Relaxed structures from a DFT study of interstitial P in SiC (P63mc)

They can include metastable forms and reference structures, such as a clean host or a free molecule. Learned potentials proposed many of the starting structures, and made any amorphous part.

A periodic cell (C48PSi48, charge +5), relaxed in DD-RSH-CAM with forces of up to 0.13 eV/Å left:
97
Lattice="0 0 10.0772 9.2335 5.3309 0 0 10.6619 0" pbc="T T T"
Si 0 8.86 1.27
C 0.002 10.629 1.784
C 1.542 2.663 1.871
C 4.629 2.7 1.866
C 3.054 5.356 1.865
C 6.108 5.374 1.863
C 1.497 8.039 1.856
C 4.605 8.032 1.865
C 7.689 7.991 1.869
C 9.232 10.635 1.87
C 3.123 10.707 1.862
C 6.175 10.686 1.864
C 7.734 13.367 1.857
Si 3.096 1.816 2.524
Si 1.546 4.437 2.522
Si 4.582 4.467 2.523
Si 3.123 7.101 2.529
Si 6.134 7.146 2.522
Si 9.231 7.184 2.535
Si 4.645 9.798 2.523
Si 7.683 9.766 2.522
Si 6.106 12.43 2.53
Si 7.521 4.536 2.618
Si 1.71 9.869 2.618
Si 9.229 12.273 2.646
C 3.08 1.799 4.402
C 1.535 4.454 4.402
C 4.612 4.466 4.403
C 7.691 4.468 4.432
C 3.067 7.133 4.398
C 6.151 7.129 4.401
C 9.232 7.112 4.397
C 1.541 9.8 4.433
C 4.619 9.798 4.402
C 7.697 9.786 4.402
C 6.165 12.463 4.399
C -0.001 7.114 4.455
Si 0 0.031 5.039
Si 1.547 2.684 5.028
Si 4.613 2.692 5.023
Si 3.072 5.344 5.026
Si 6.124 5.371 5.043
Si 1.552 8.009 5.044
Si 4.62 8.024 5.023
Si 7.685 8.015 5.026
Si 3.108 10.702 5.044
Si 6.161 10.674 5.026
Si 7.682 13.339 5.046
Si 0.001 5.31 5.055
C -0.001 0.013 6.93
C 1.535 2.681 6.914
C 4.615 2.683 6.904
C 0.001 5.339 6.924
C 3.08 5.347 6.908
C 6.154 5.356 6.921
C 1.543 8.015 6.938
C 4.62 8.014 6.904
C 7.698 8.013 6.912
C 3.079 10.688 6.922
C 6.155 10.681 6.908
C 7.691 13.348 6.939
Si 1.546 0.917 7.507
Si 0.001 3.566 7.542
Si 3.078 3.57 7.528
Si 6.129 3.583 7.514
Si 1.546 6.215 7.517
Si 4.61 6.244 7.533
Si 7.688 6.249 7.505
Si 0.002 8.899 7.475
Si 3.106 8.914 7.512
Si 6.158 8.903 7.527
Si 7.692 11.546 7.517
Si 4.625 11.575 7.533
C 1.502 0.903 9.444
C 0.003 3.581 9.441
C 3.068 3.565 9.429
C 6.105 3.594 9.417
C 1.543 6.22 9.421
C 4.629 6.242 9.433
C 7.733 6.236 9.441
C 3.13 8.926 9.416
C 6.169 8.899 9.429
C 4.608 11.574 9.432
C 7.694 11.551 9.421
C 0.001 8.985 9.511
Si 1.711 7.946 9.934
Si 7.523 13.277 9.936
P 9.231 5.491 9.962
Si 1.532 2.723 10.068
Si 4.581 2.677 10.058
Si 0 5.345 10.057
Si 3.098 5.332 10.055
Si 6.139 5.351 10.06
Si 4.653 8.009 10.057
Si 7.702 8.056 10.067
Si 3.096 10.683 10.059
Si 6.137 10.665 10.055

A periodic cell (C48PSi48, charge +4, net moment 1 μB), relaxed in DD-RSH-CAM with forces of up to 0.19 eV/Å left:
97
Lattice="0 0 10.0772 9.2335 5.3309 0 0 10.6619 0" pbc="T T T"
Si 0.009 8.84 1.252
C 9.232 15.974 1.774
C 1.546 2.665 1.872
C 4.636 2.701 1.867
C 0.004 5.295 1.871
C 3.058 5.346 1.867
C 6.109 5.385 1.864
C 1.519 8.041 1.866
C 4.599 8.034 1.867
C 7.683 8.003 1.872
C 3.121 10.711 1.863
C 6.176 10.686 1.868
C 7.728 13.377 1.861
Si 3.098 1.819 2.516
Si 1.548 4.431 2.526
Si 4.589 4.464 2.519
Si 3.112 7.099 2.518
Si 6.131 7.153 2.516
Si 9.226 7.186 2.522
Si 4.642 9.797 2.519
Si 7.684 9.767 2.525
Si 6.121 12.438 2.519
Si 7.524 4.529 2.606
Si 0 6.941 2.631
Si 1.707 9.85 2.608
C 3.083 1.796 4.398
C 1.537 4.449 4.407
C 4.615 4.464 4.401
C 7.693 4.468 4.428
C 3.065 7.129 4.393
C 6.145 7.131 4.399
C 9.231 7.112 4.393
C 1.535 9.797 4.429
C 4.613 9.798 4.401
C 7.691 9.784 4.407
C 9.231 12.441 4.449
C 6.164 12.461 4.394
Si 1.547 2.677 5.027
Si 4.616 2.691 5.021
Si 0 5.309 5.05
Si 3.074 5.343 5.023
Si 6.129 5.37 5.039
Si 9.232 5.361 5.038
Si 1.548 8.007 5.042
Si 4.613 8.023 5.022
Si 7.684 8.011 5.023
Si 3.1 10.699 5.043
Si 6.156 10.676 5.025
Si 7.684 13.339 5.041
C 1.537 2.682 6.914
C 4.616 2.684 6.904
C 0 5.339 6.921
C 3.082 5.346 6.905
C 9.232 5.343 6.934
C 6.154 5.356 6.918
C 1.539 8.013 6.938
C 4.619 8.015 6.905
C 7.697 8.014 6.911
C 3.079 10.686 6.922
C 6.152 10.679 6.907
C 7.691 13.345 6.936
Si 1.545 0.917 7.511
Si 0.001 3.565 7.545
Si 3.08 3.571 7.533
Si 6.134 3.583 7.519
Si 1.546 6.213 7.519
Si 4.611 6.244 7.534
Si 7.688 6.25 7.51
Si 0 8.898 7.492
Si 3.101 8.911 7.519
Si 6.157 8.904 7.532
Si 7.69 11.546 7.519
Si 4.623 11.576 7.534
C 1.508 0.913 9.444
C 0.004 3.584 9.443
C 3.072 3.566 9.432
C 6.114 3.596 9.42
C 1.552 6.204 9.418
C 4.63 6.244 9.432
C 7.72 6.255 9.44
C 3.122 8.924 9.419
C 6.165 8.906 9.432
C 7.69 11.545 9.418
C 4.606 11.574 9.431
C 0.006 8.993 9.514
P 9.225 5.52 9.975
Si 1.709 7.926 9.959
Si 7.531 13.268 9.957
Si 1.536 2.719 10.071
Si 4.587 2.678 10.06
Si 3.103 5.331 10.057
Si 0.001 5.353 10.061
Si 6.142 5.357 10.062
Si 4.649 8.011 10.06
Si 7.697 8.059 10.071
Si 3.09 10.685 10.062
Si 6.135 10.67 10.058
